Computed values

At the r2SCAN level, Y$_{3}$PdPt$_{2}$Sn$_{3}$ [#189] shows a bulk modulus B of 113 GPa. According to HSE06, NaGe [C2/c] has a calculated direct band gap of 1.26 eV and a calculated electronic band gap E$_{g}$ with SOC included of 1.14 eV. At the r²SCAN+rVV10 level, FeCH3PO3·H2O [P21] shows a cell volume per atom of 9.6 Å3/atom. According to r2SCAN, TaSnSb [#70] has an absorptive part ε$_{2}$ of the interband dielectric function averaged from 800 to 2500 nm of 27. At the r²SCAN+rVV10 level, BaMo$_{6}$Te$_{3}$S$_{3}$ [#174] shows a colour parameter L* of 71, a CIELAB a* of -2, a CIE b* of -1 and a CIELAB chroma C* of 2. According to r2SCAN, Y$_{2}$PdAl$_{6}$ [#164] has a colour parameter L* of 80, a CIELAB a* of 0.00, a CIE b* of 0.00 and a CIELAB chroma C* of 1. According to r2SCAN, NaTcF$_{5}$ [#15] has a m$_{e}$* (DOS) of 7.4 m_e, an effective DOS N$_{c}$ (T = 300 K) of 5.1e+20 cm^-3, an energy distance to the next-lowest conduction band with the same spin orientation of 0.39 eV, an effective mass (holes) of 22 m_e, a m$_{dh}$* of 17 m_e and a valence band effective density of states N$_{v}$ at 300 K of 1.8e+21 cm^-3. According to r2SCAN, PrMo$_{2}$SbO$_{9}$ [#15] has a principal EFG component V$_{zz}$ at the Sb site of -40.1 ×10²¹ V/m², an asymmetry parameter η of the Sb EFG tensor of 0.04, a modulus of the antimony nuclear quadrupole coupling e²Qq/h of 527 MHz and a highest Sb NQR frequency of 158 MHz. At the r²SCAN+rVV10 level, Rb$_{3}$AgSe$_{4}$ [#71] shows a formation energy from the elements of -0.82 eV/atom. According to r2SCAN, LaCo$_{2}$Zn$_{2}$ [#12] has a maximum sphere-projected spin moment of 1.43 μB. At the r²SCAN+rVV10 level, C$_{2}$H$_{2}$BrN$_{3}$Zn [#14] shows a stiffness matrix element C$_{46}$ of -2.4 GPa. At the r2SCAN level, RhIr$_{2}$Pt [#160] shows an absorptive part ε$_{2}$ of the interband dielectric function averaged from 800 to 2500 nm of 94. According to r²SCAN+rVV10, In$_{2}$TaNb$_{2}$S$_{6}$ [#155] has a principal EFG component V$_{zz}$ at the S site of 1.88 ×10²¹ V/m², an asymmetry parameter η of the S EFG tensor of 0.79, a modulus of the sulfur nuclear quadrupole coupling e²Qq/h of 3.15 MHz and a highest S NQR frequency of 1.73 MHz. According to r2SCAN, Ta5Al3 [Cmmm] has a minimum Ta–Al interatomic distance of 2.77 Å. According to r2SCAN, YVN$_{2}$ [#194] has a VB1–VB2 splitting in the spin channel of the VBM of 0.00 eV. At the r²SCAN+U level, Rb2NpZrO6 [Fm-3m] shows a minimum Np–O interatomic distance of 2.09 Å, a minimum Zr–O interatomic distance of 2.12 Å and a minimum Rb–O interatomic distance of 2.98 Å. At the r²SCAN+U level, Ce$_{3}$NbO$_{7}$ [#63] shows an energy above hull (E$_{hull}$) of 0.0 meV atom⁻¹ and a calculated density of 6.37 g/cm^3. At the HSE06 level, KOsONCl$_{5}$ [#11] shows a largest absolute integrated magnetization in any Os atomic sphere of 0.45 μB. According to HSE06, AuSn$_{2}$Sb [#160] has a calculated E$_{g}$ of 0.00 eV. According to r2SCAN, Y$_{2}$Zn$_{2}$Te [#187] has an electronic DOS at the Fermi energy of 0.58 per eV per atom. According to r2SCAN, Sr$_{2}$In$_{2}$O$_{5}$ [#12] has a B/G ratio of 2.46, a v$_{l}$ of 5.66 km s⁻¹, a v$_{t}$ of 2.91 km s⁻¹, a mean sound velocity v$_{m}$ of 3.26 km s⁻¹, a Debye temperature of 395 K and a minimum phonon thermal conductivity of 1.1 W/mK. According to r2SCAN, elpasolite Cs$_{2}$KYbF$_{6}$ has an opposite-spin valence band edge below the VBM of 0.96 eV and a conduction band edge splitting ΔE$_{c}$ between spin channels of 4.07 eV. According to r2SCAN, Ca$_{5}$PbS$_{6}$ [#12] has a number of electrons in occupied 6s states per Pb atom of 2.0, a DOS-weighted average of E − E$_{VBM}$ over occupied Pb 6s states of -6.16 eV, a number of electrons in occupied 6p states per Pb atom of 1.6, a number of electrons in occupied 3p states per S atom of 5.3 and a DOS-weighted average of E − E$_{VBM}$ over occupied S 3p states of -1.68 eV. According to r2SCAN, lithium uranate [#62] has a stiffness matrix element C$_{11}$ of 165 GPa, a stiffness matrix element C$_{12}$ of 44.8 GPa, a stiffness matrix element C$_{13}$ of 38.1 GPa, a stiffness matrix element C$_{22}$ of 151 GPa, a stiffness matrix element C$_{23}$ of 50.5 GPa and a stiffness matrix element C$_{33}$ of 142 GPa. At the r²SCAN+rVV10 level, Tl2BiSbTe4 [P2/m] shows an energy above hull (E$_{hull}$) of 2 meV atom⁻¹, a cohesion energy of 2.80 eV/atom, a calculated density of 7.63 g/cm^3 and an energy of formation including the spin-orbit interaction of -0.237 eV/atom. At the r²SCAN+U level, K$_{2}$Ni$_{2}$Mo$_{3}$O$_{12}$ [#14] shows a formation energy from the elements of -1.93 eV/atom. According to r2SCAN, WMo2 [P-3m1] has a bulk modulus B of 289 GPa. At the r2SCAN level, Ni$_{6}$PtB$_{3}$ [#11] shows a real part of the dielectric constant at a wavelength of 633 nm of -4.6 and an imaginary permittivity ε″ at 633 nm of 20. According to r²SCAN shifted to the HSE06 gap + SOC, Rb$_{2}$Pb$_{2}$Te$_{2}$S [#12] has a principal refractive index at 589 nm (16° from a) of 2.46, a refractive index along the b axis at 589 nm of 2.81 and a 589 nm refractive index for polarization 46° off the c-axis of 2.96. At the r²SCAN+rVV10 level, C$_{24}$H$_{18}$N$_{6}$ [#2] shows a m$_{e}$* (DOS) of 2.1 m_e, an effective DOS N$_{c}$ (T = 300 K) of 7.5e+19 cm^-3, a splitting between the lowest and second-lowest conduction bands of 2.57 eV, an effective mass (holes) of 2.1 m_e, a m$_{dh}$* of 3.4 m_e and a valence band effective density of states N$_{v}$ at 300 K of 1.6e+20 cm^-3. According to r²SCAN+U, EuFeP2O7 [P-1] has a formation energy from the elements of -2.64 eV/atom. At the r²SCAN+rVV10 level, Mg3AsP [P21/m] shows an energy above hull (E$_{hull}$) of 100 meV atom⁻¹, a cohesion energy of 3.11 eV/atom and a calculated density of 2.44 g/cm^3.